Calculated properties

According to hybrid DFT (HSE06), the B_Ga–Vac_Ga center in alpha-GaN (charge -2, spin 1/2, about C1 symmetry, nucleus: N with 1 B at 1.66 Å and 3 Ga at 1.99 to 2.00 Å, 2.5 Å from the atom with the most spin) has a smallest-magnitude principal value of the ¹⁴N hyperfine tensor of 13.6 MHz, an intermediate-magnitude principal value of the ¹⁴N hyperfine tensor of 13.6 MHz, a ¹⁴N hyperfine A-tensor eigenvalue with the largest absolute value of 24.4 MHz and a part of the ¹⁴N hyperfine constant a_iso due to core-electron spin polarization of -3.35 MHz. At the hybrid DFT (HSE06) level, the Ti_Si–Vac_N center in beta-Si₃N₄ (charge -2, spin 1/2, on the N site with 3 Si at a mean 1.74 Å, about Cs symmetry, nucleus: N with 2 Si at 1.67 to 1.68 Å and 1 Ti at 2.00 Å, 2.0 Å from the atom with the most spin) shows a smallest-magnitude principal value of the ¹⁴N hyperfine tensor of -4.30 MHz, an intermediate-magnitude principal value of the ¹⁴N hyperfine tensor of -5.73 MHz, a ¹⁴N hyperfine A-tensor eigenvalue with the largest absolute value of -6.81 MHz and a part of the ¹⁴N hyperfine constant a_iso due to core-electron spin polarization of 0.39 MHz. According to hybrid DFT (HSE06), the Vac_Si–Hᵢ center in sinoite (Si₂N₂O) (charge -2, spin 1/2, about C1 symmetry, nucleus: N with 2 Si at 1.62 to 1.63 Å, 3.09 Å from the atom with the most spin) has a smallest-magnitude principal value of the ¹⁴N hyperfine tensor of 9.43 MHz, an intermediate-magnitude principal value of the ¹⁴N hyperfine tensor of 9.51 MHz, a ¹⁴N hyperfine A-tensor eigenvalue with the largest absolute value of 15.7 MHz and a part of the ¹⁴N hyperfine constant a_iso due to core-electron spin polarization of -1.79 MHz. According to hybrid DFT (HSE06), Bᵢ in BN [#216] (charge +2, spin 1/2, about C3v symmetry, nucleus: N with 4 B at 1.54 to 1.58 Å, 3.54 Å from the atom with the most spin, mean of 3 alike) (remark: this charge is never the stable one) has a smallest-magnitude principal value of the ¹⁴N hyperfine tensor of 5.17 MHz, an intermediate-magnitude principal value of the ¹⁴N hyperfine tensor of 5.22 MHz, a ¹⁴N hyperfine A-tensor eigenvalue with the largest absolute value of 5.90 MHz and a part of the ¹⁴N hyperfine constant a_iso due to core-electron spin polarization of -0.02 MHz. According to hybrid DFT (HSE06), N on O's site in alpha-quartz SiO2 [P3221] (charge 0, spin 1/2, about C1 symmetry, nucleus: N with 2 Si at 1.70 to 1.71 Å, part of the defect and with the most spin) has a smallest-magnitude principal value of the ¹⁴N hyperfine tensor of -16.2 MHz, an intermediate-magnitude principal value of the ¹⁴N hyperfine tensor of -17.1 MHz, a ¹⁴N hyperfine A-tensor eigenvalue with the largest absolute value of 103 MHz and a part of the ¹⁴N hyperfine constant a_iso due to core-electron spin polarization of -39.0 MHz. According to hybrid DFT (HSE06), Nᵢ in m-ZrO₂ (charge -2, spin 1/2, about C1 symmetry, nucleus: N with 3 Zr at 2.12 to 2.18 Å and 2 O at 2.20 to 2.42 Å, part of the defect and with the most spin) (remark: this charge is never the stable one) has a smallest-magnitude principal value of the ¹⁴N hyperfine tensor of -13.8 MHz, an intermediate-magnitude principal value of the ¹⁴N hyperfine tensor of -14.7 MHz, a ¹⁴N hyperfine A-tensor eigenvalue with the largest absolute value of 89.4 MHz and a part of the ¹⁴N hyperfine constant a_iso due to core-electron spin polarization of -36.2 MHz. At the hybrid DFT (HSE06) level, the Vac_Al–Vac_N center in w-AlN (charge -1, spin 1/2, about Cs symmetry, nucleus: N with 4 Al at 1.85 to 1.91 Å, 1.85 Å from the atom with the most spin, mean of 2 alike, the higher in isotropic coupling's size of 2 such) shows a smallest-magnitude principal value of the ¹⁴N hyperfine tensor of 5.64 MHz, an intermediate-magnitude principal value of the ¹⁴N hyperfine tensor of 5.68 MHz, a ¹⁴N hyperfine A-tensor eigenvalue with the largest absolute value of 11.0 MHz and a part of the ¹⁴N hyperfine constant a_iso due to core-electron spin polarization of -1.55 MHz. At the hybrid DFT (HSE06) level, N_O in rutile SnO₂ [#136] (charge +1, spin 1, about Cs symmetry, nucleus: N with 3 Sn at 2.14 to 2.43 Å, part of the defect and with the most spin) (remark: this charge is never the stable one) shows a smallest-magnitude principal value of the ¹⁴N hyperfine tensor of -22.1 MHz, an intermediate-magnitude principal value of the ¹⁴N hyperfine tensor of 31.8 MHz, a ¹⁴N hyperfine A-tensor eigenvalue with the largest absolute value of 43.7 MHz and a part of the ¹⁴N hyperfine constant a_iso due to core-electron spin polarization of -40.8 MHz.